{"compound": "α-cristobalite SiO₂(101) surface with 4.9 single silanol groups per nm²", "system": "reacted Zr(NMe2)4 (turned into C8H26N4Zr (with H2 from the slab, on O)), surface concentration Γ = 0.61 nm⁻²", "method": "r2SCAN on r2SCAN+rVV10 geometries", "remark": "other products may be lower", "shift of the vacuum level by the adsorbate (relative to the adsorbate-free surface) [eV]": -1.04}